amorphous mixed oxide of indium, gallium and zinc in the atomic proportions 2:1:1, O atom (bonded to 4 In; 3.12 Å from the defect) at an O vacancy (charge 0; the missing O was bonded to 2 In and 1 Ga; nearest metals In at 1.6 Å, In at 1.8 Å, In at 2.7 Å, Ga at 2.8 Å and Ga at 3.4 Å); DFT-r2SCAN (remark: such values missed their lab check; a learned potential made the glass); C_Q(¹⁷O): 1.83 MHz; EFG asymmetry parameter η: 0.76
InGaZnO4 (amorphous, 6.9 surface OH per nm²), surface Ga atom (bonded to 3 O, and to C of the adsorbate; 1.1 Å below the adsorbate-free surface's top heavy atom) beside intact adsorbed CF2, areal coverage of 0.86 per square nanometer; HSE06 ΔSCF on r2SCAN+rVV10 geometries (remark: its lab check passed, but had no case like this; one small patch, and a learned potential made the glass; the surface is metastable, as it has a lower form; a bond of the surface opens); Ga 2p3/2 binding energy shift relative to the substrate peak: 0.41 eV
Cu2O in Pn-3m, Hf on Cu's site; r2SCAN with HSE06 band edges (remark: spin-orbit coupling matters here, and is left out; less sure for a partly filled d or f shell; an unsure finite-size correction); E(3+/+) - E_VBM: 0.62 eV; E_CBM - E(3+/+): 1.42 eV
MgO, Au at an interstitial site; DFT-r2SCAN (remark: the spin is unsure; a lower state may be missing); local magnetic moment on the Au atom in charge state 0, within its PAW sphere: 0.18 μB
Al, Al vacancy (V_Al) diffusion, path: a nearest-neighbour hop; RPBE; migration energy barrier: 0.60 eV
α-Al2O3 in R-3c, interstitial Au, charge +1, atom: Au with 4 O at 2.03 to 2.61 Å, part of the defect; PBEsol ΔSCF on r2SCAN geometries (remark: such values missed their lab check, which had only other elements; the frozen core may make Au's shifts too large); Au 4f core-level binding energy shift relative to substitutional Au on the Al site in charge state -2: 1.29 eV
anatase TiO2 in #141, Al–vacancy defect pair (Al_Ti–V_O), energetically preferred configuration in each charge state; DFT-HSE06 (remark: the supercell may bias an open shell's anisotropy; not checked against measurements); E_form(ε = -1%) − E_form(ε = 0), uniaxial σ ∥ [100], q = +2, E_F = E_V, lowest-energy orientation: -79 meV
the gas-phase dissociation CoCl(OH)⁺ → Co(OH)⁺ + Cl; ωB97M-V//ωB97X-D3(BJ) (remark: not checked against measurements); dissociation energy (T = 0 K): 2.31 eV
the reaction Ru(C6H6)(chd)* → Ru(C6H6)* + chd* on Ru(0001) precovered with 7.5 NH per nm², 1.59 nm² cell, chd: 1,3-cyclohexadiene; optB88-vdW//rev-vdW-DF2 (remark: the same calculation in rev-vdW-DF2 missed its lab check on clean surfaces' barriers; the clean surface's value is doubtful; DFT didn't follow the whole path; it binds differently on the clean surface); TS energy shift, covered minus clean surface, gas-referenced: 1.24 eV
TiN in #225, constant hydrostatic P = 8 GPa, tension ∥ [100], other σ_ij relaxed, σ and ε referenced to the state under P alone; RPBE; σ_true at 1% tensile strain: 5.51 GPa; σ_true at 2.5% tensile strain: 12.5 GPa; σ_true at 5% tensile strain: 21.7 GPa; σ_true at 7.5% tensile strain: 28.3 GPa
amorphous mixed oxide of indium, gallium and zinc in the atomic proportions 3:1:1, O atom (neighbours Ga at 1.91 Å (which has 5 O), Zn at 1.98 Å (4 O), Zn at 2.06 Å (5 O), In at 2.08 Å (6 O); 3.38 Å from the defect) at an O vacancy (charge 0; the missing O was bonded to 2 In and 1 Zn; nearest metals In at 1.7 Å, Zn at 1.8 Å, In at 1.9 Å, In at 3.3 Å and Zn at 3.3 Å); HSE06 ΔSCF on r2SCAN geometries (remark: not checked against measurements; a learned potential made the glass; it may ionize in a larger cell; includes a lasting rearrangement of the glass); XPS chemical shift ΔE_b of the O 1s level relative to its mean in the defect-free film: 0.46 eV
the third transition state in the aqueous cleavage of the Si-O bond of Si(OH)3-OAl(OH)3⁻ (a cluster model of a silicate of Al) by HF, 3 further explicit waters, etchant at 1 mol/L, associative path; at this point: Si-O breaks; ωB97M-V/SMD//B3LYP-D4; Wiberg bond index (WBI) for the Si-O bond to the departing group: 0.21; IAO partial charge of the central Si: 1.94 e; q_IAO(leaving O): -0.93 e